At the LDA level, a neutral H interstitial in Ba3RuCu2O9 in P-3m1 (30-atom cell, from the pure elements) (remark: doubtful: it includes the strain energy of another functional's geometry) shows a formation energy E_f of -1.30 eV.
At the HSE06 level, a neutral Rh-on-Ca antisite in Ca2Rh6B in Fm-3m (36-atom cell) shows a N(E) within ~0.4 eV of E_F of 0.557 states/eV per atom.
According to HSE06, a sheet of TiCrCl6 has a valence band maximum below the vacuum level of 7.06 eV.
According to r2SCAN, orthorhombic AlIn3P3As in #25 has a cell parameter a of 4.128 Å, a cell parameter along the b axis of 8.278 Å and a unit cell dimension c of 5.832 Å.
According to HSE06, a neutral native Pt interstitial in tetragonal Zn2Pt2Ba in #139 (25-site supercell, all Δμ = 0 relative to the elemental phases) (remark: doubtful: it includes the strain energy of another functional's geometry) has a formation energy E_f of 1.00 eV.
According to HSE06, As at the Se position in tetragonal ZnGa2Se4 (zinc selenogallate) in #111 (sublattice concentration 1/16) has a substitutional energy of 1.70 eV.
According to SevenNet-0 (machine-learned potential), Ga at the Sn position (site 2 of 2) in monoclinic Sn2NbZrS8 in #6 (sublattice concentration 1/8) (remark: doubtful: it includes the strain energy of another functional's geometry) has a substitutional energy of -0.15 eV.
According to PBEsol, hexagonal Al2AuAgO4 in #187 has a bulk modulus of 182 GPa.
According to PBEsol, the (11-20) surface of LaSc2NO2 in P-3m1 (6.4 Å film) has a N(E) within ~0.2 eV of E_F of 0.439 states/eV per atom.
According to TPSS, monoclinic Be8PO7 in #8 (long dopant–dopant distance) (remark: doubtful: the run may have ended in a false, metastable or unconverged electronic or spin state) has a net spin magnetic moment per cell of 0.483 Bohr magnetons and a largest local magnetic moment (spin contribution) of 0.092 Bohr magnetons.
At the HSE06 level, orthorhombic PbBa2F6(100) surface in #71 (4.3 Å thick layer) shows an electron affinity χ of 0.71 eV.
According to r2SCAN, a neutral native N interstitial in cubic Zr6ScN8 in #225 (supercell of 30 atoms) has a maximum host-atom displacement Δr_max of 1.086 Å.
According to N12, tetragonal AlZn2Mg2(100) surface in #127 (13.2 Å thick layer) has a N(E) within ~0.2 eV of E_F of 0.434 states/eV per atom.
At the HSE06 level, orthorhombic PdScP(001) surface in #62 (7.4 Å thick layer) (remark: doubtful: it includes the strain energy of another functional's geometry) shows an E_surf of 1.90 J m⁻².
At the r2SCAN+D3(BJ) level, a 2D slab of monoclinic ZrTeS4 in #12 (1-layer) shows a cleavage energy of 0.31 J m⁻².
According to r2SCAN, Pb at the Ti position in trigonal TiSi2 (titanium disilicide) in #153 (sublattice concentration 1/9) has a cell parameter a of 4.782 Å, a unit cell dimension c of 6.645 Å, an average distance from the impurity site to the 10 nearest atoms of 2.912 Å and a relative change in volume per atom of 4.592 %.
At the r2SCAN level, the (11-20) surface of YAu2In in P63/mmc (9.4 Å film) shows an electron work function of 4.09 eV.
At the PBEsol+DMFT level, tetragonal Pt2CoHf(100) surface in #139 (3.9 Å thick layer) shows a calculated band gap of 0.00 eV.
At the r2SCAN level, S at the O position in tetragonal LuSb2O4Cl in #123 (sublattice concentration 1/16) (remark: doubtful: the cells may differ in a second way, such as a distortion that only some of them made, so their differences needn't come from the stated change) shows a cell parameter a of 3.900 Å, a unit cell dimension c of 8.977 Å, an average distance from the impurity site to the 4 nearest atoms of 2.651 Å and a relative change in volume per atom of 11.15 %.
According to LDA, a neutral Ga vacancy (site 5 of 8) in triclinic Ga8P7As in #1 (supercell of 32 atoms) (remark: doubtful) has a net spin magnetic moment per cell of 0.001 Bohr magnetons and a largest local magnetic moment (spin contribution) of 0.000 Bohr magnetons.
According to PET-MAD-S 1.6 (machine-learned potential), a neutral Sc vacancy (12-fold site) in hexagonal Bi2RuSc6 in #189 (27-site supercell, all Δμ = 0 relative to the elemental phases) has a formation energy E_f of 1.92 eV.
At the rev-vdW-DF2 level, a (001) film of Ti5O2 (about 8 Å thick) shows an electron work function of 2.96 eV.
At the TM level, Cl at the C position (next to 4 Hf, 1 Nb and 1 Ta) in tetragonal NbTaHf2C4 in #139 (sublattice concentration 1/16) shows a substitutional energy of 2.01 eV.
At the PBEsol level, a slab cut parallel to the (100) plane of Zn5Pd2 (~13 Å thick, outermost Zn replaced by Li) shows an electron work function of 3.59 eV.